First-principles data

## aqueous cleavage of the Ge-Ge bond of GeH-Ge at a corner of a ten-atom germanium cage capped with H, as on a (111) face (a cluster model of germanium), by HF2⁻, 3 further explicit waters, etchant at 1 mol/L, direct path with no adduct
ωB97M-V/C-PCM//B3LYP-D4 results
remark: this method missed its lab check; no saddle was found, so a constrained structure stands in for it
Gibbs energy of the first transition state relative to the separated reactants (Ge-F forms, Ge-Ge breaks and 2 H transfers, 25 °C): 151.0 kJ/mol

## the aqueous cleavage of the Si-Cl bond of Si(SiH3)3-Cl (a cluster model of silicon after a halogen's etch) by OH⁻, 4 further explicit waters, etchant at 1 mol/L, associative path
ωB97M-V/SMD//B3LYP-D4 results
remark: this method missed its lab check; no saddle was found, so a constrained structure stands in for it
Gibbs energy of the first transition state relative to the separated reactants (Si-O forms, 25 °C): 29.9 kJ/mol

## the aqueous cleavage of the Si-O bond of SiF3-OSiH3 (a cluster model of SiO2) by water, 6 further explicit waters, in pure water, associative path
ωB97M-V/SMD//B3LYP-D4 results
remark: this method missed its lab check; no saddle was found, so a constrained structure stands in for it
Gibbs energy of the first transition state relative to the separated reactants (Si-O forms, 25 °C): 23.0 kJ/mol
Gibbs energy of the third transition state relative to the separated reactants (Si-O breaks and 2 H transfers, 25 °C): 26.2 kJ/mol

## the aqueous cleavage of the Ge-Ge bond of GeH(GeH3)2-GeH3 (a cluster model of germanium) by F⁻ with NH4⁺, 3 further explicit waters, etchant at 1 mol/L, its parts already together, direct path with no adduct
ωB97M-V/SMD//B3LYP-D4 results
remark: this method missed its lab check; no saddle was found, so a constrained structure stands in for it; in ωB97M-V/SMD it lies below a neighboring minimum, so is no barrier from that side
Gibbs energy of the first transition state relative to the separated reactants (Ge-F forms and Ge-Ge breaks, 25 °C): 142.2 kJ/mol

## bond-cleaving attack of F⁻ in water on the Zr–N bond of Zr(OH)3-NH2 (a model cluster for an oxidized Zr nitride surface), 3 further explicit waters, etchant at 1 mol/L, a path on which the metal first binds the new group
ωB97M-V/C-PCM//B3LYP-D4 results
remark: this method missed its lab check; includes the metal's uptake of water; the metal may hold too few waters
Gibbs energy of the first transition state relative to the separated reactants (Zr-F forms, 25 °C): -87.1 kJ/mol

## the aqueous oxidation of the Si-Si bond of SiH3-SiH3 (a cluster model of silicon) by HO2⁻, 1 further explicit water, etchant at 1 mol/L, multistep oxidation
ωB97M-V/SMD//B3LYP-D4 results
remark: this method missed its lab check; in ωB97M-V/SMD it lies below a neighboring minimum, so is no barrier from that side; with so few waters the separated reactants lie too high, so the etchant seems too reactive
Gibbs energy of the first transition state relative to the separated reactants (Si-O forms, 25 °C): 25.8 kJ/mol

## the aqueous cleavage of the Ge-Ge bond of GeH(GeH3)2-GeH3 (a cluster model of germanium) by water (helped by NH3), 3 further explicit waters, etchant at 1 mol/L, direct path with no adduct
ωB97M-V/C-PCM//B3LYP-D4 results
remark: this method missed its lab check; no saddle was found, so a constrained structure stands in for it
Gibbs energy of the first transition state relative to the separated reactants (Ge-O forms and Ge-Ge breaks, 25 °C): 141.5 kJ/mol

## reaction of the F⁻ anion with GeH(SiH3)2–OH (model compound for SiGe) that cleaves the Ge–O linkage in water, 3 further explicit waters, etchant at 1 mol/L, associative path
r²SCAN-D4/SMD//B3LYP-D4 results
remark: this method missed its lab check; no saddle was found, so a constrained structure stands in for it
Gibbs energy of the first transition state relative to the separated reactants (Ge-F forms, 25 °C): 60.1 kJ/mol

## the aqueous cleavage of the Si-O bond of SiH2(GeH3)-OH (a cluster model of SiGe) by HF2⁻, 3 further explicit waters, etchant at 1 mol/L, associative path
DLPNO-CCSD(T)/CBS//B3LYP-D4 plus ωB97M-V/SMD solvation results
remark: this method missed its lab check; no saddle was found, so a constrained structure stands in for it
Gibbs energy of the first transition state relative to the separated reactants (Si-F forms, 25 °C): 56.9 kJ/mol
Gibbs energy of the third transition state relative to the separated reactants (Si-O breaks, 25 °C): 31.9 kJ/mol

## hydrolysis of the Si–O bond in the SiO2 cluster model Si(OH)3-OSi(OH)3 by H2O in aqueous solution, 6 further explicit waters, in pure water, associative path
ωB97M-V/C-PCM//B3LYP-D4 results
remark: this method missed its lab check; in ωB97M-V/SMD it lies below a neighboring minimum, so is no barrier from that side
Gibbs energy of the first transition state relative to the separated reactants (Si-O forms, 25 °C): 41.7 kJ/mol
Gibbs energy of the second transition state relative to the separated reactants (H transfer, 25 °C): 63.0 kJ/mol
Gibbs energy of the third transition state relative to the separated reactants (H transfer, 25 °C): 61.2 kJ/mol
Gibbs energy of the fourth transition state relative to the separated reactants (Si-O breaks, 25 °C): 54.6 kJ/mol